First-principles data

With r2SCAN+rVV10, we obtain for layered hexagonal phase of GaN containing calcium at 8.33% and zirconium at 8.33% of the cation sites, constrained to stay flat (epitaxial constraint: wurtzite-phase (0001), biaxial strain +2%, single quasirandom configuration, Ga40Ca4Zr4N48) an average effective coordination number of N of 3.2 and a mean bond distance of N to its bonded neighbours of 1.932 angstrom.
Calculations on layered hexagonal phase of GaN containing strontium at 4.17% and tin at 4.17% of the cation sites, constrained to stay flat (fully relaxed Ga44Sr2Sn2N48 supercell, one special quasi-random structure) with r2SCAN+rVV10 yield an average effective coordination number of N of 3.4 and a mean bond distance of N to its bonded neighbours of 1.954 angstrom.
With r2SCAN+rVV10, we obtain for rock salt AlN with In on 12.5% of the cation sites and Gd on 12.5% of the cation sites (stress-free, one quasi-random Al36In6Gd6N48 cell) an average effective coordination number of N of 5.1 and a mean bond distance of N to its bonded neighbours of 2.081 angstrom.
Calculations on polar orthorhombic (Pca21) ZrO2 with V on 6.25% of the cation sites and N on 3.12% of the anion sites (fully relaxed Zr30V2O62N2 supercell, one special quasi-random structure) with r2SCAN+rVV10 yield an average effective coordination number of N of 1.0 and a mean bond distance of N to its bonded neighbours of 1.641 angstrom.
Calculations on Ga+Y co-substituted AlN in the zinc blende structure (cation site fractions: Ga 12.5%, Y 12.5%) (fully relaxed Al36Ga6Y6N48 supercell, one special quasi-random structure) with r2SCAN+rVV10 yield an average effective coordination number of N of 3.7 and a mean bond distance of N to its bonded neighbours of 1.923 angstrom.
Calculations on rock-salt AlN co-doped with 4.17 at.% In and 4.17 at.% La (cation basis) (fully relaxed Al44In2La2N48 supercell, one special quasi-random structure) with r2SCAN+rVV10 yield an average effective coordination number of N of 5.5 and a mean bond distance of N to its bonded neighbours of 2.045 angstrom.
Calculations on layered hexagonal phase of AlN containing zinc at 16.7% and silicon at 16.7% of the cation sites, constrained to stay flat (epitaxial constraint: wurtzite-phase (0001), biaxial strain +2%, single quasirandom configuration, Al32Zn8Si8N48) with r2SCAN+rVV10 yield an average effective coordination number of N of 3.5 and a mean bond distance of N to its bonded neighbours of 1.845 angstrom.
Calculations on Be+Ge co-substituted GaN in the zinc blende structure (cation site fractions: Be 16.7%, Ge 16.7%) (fully relaxed Ga32Be8Ge8N48 supercell, one special quasi-random structure) with r2SCAN+rVV10 yield an average effective coordination number of N of 3.9 and a mean bond distance of N to its bonded neighbours of 1.898 angstrom.
Calculations on layered hexagonal (held flat) AlN with Li on 4.17% of the cation sites and Hf on 8.33% of the cation sites (stress-free, one quasi-random Al42Hf4Li2N48 cell) with r2SCAN+rVV10 yield an average effective coordination number of N of 4.6 and a mean bond distance of N to its bonded neighbours of 1.964 angstrom.
With r2SCAN+rVV10, we obtain for Zn+W co-substituted GaN in the zinc blende structure (cation site fractions: Zn 12.5%, W 4.17%) (fully relaxed Ga40Zn6W2N48 supercell, one special quasi-random structure) an average effective coordination number of N of 3.9 and a mean bond distance of N to its bonded neighbours of 1.948 angstrom.
Calculations on layered hexagonal Al0.67Sc0.33N (layers constrained to be planar) co-doped with 4.17% Hf on the cation sublattice and 4.17% C on the anion sublattice (fully relaxed Al30Sc16Hf2C2N46 supercell, one special quasi-random structure) with r2SCAN+rVV10 yield an average effective coordination number of N of 4.5, a mean bond distance of N to its bonded neighbours of 2.025 angstrom, an average effective coordination number of C of 4.8 and a mean bond distance of C to its bonded neighbours of 2.046 angstrom.
Calculations on layered hexagonal (held flat) Al0.75Sc0.25N with Zr on 6.25% of the cation sites and compensating vacancies on 2.08% of the cation sites (clamped to the wurtzite phase's (0001) plane at -3% biaxial strain, one quasi-random Al32Sc12Zr3N48 cell) with r2SCAN+rVV10 yield an average effective coordination number of N of 3.1 and a mean bond distance of N to its bonded neighbours of 1.843 angstrom.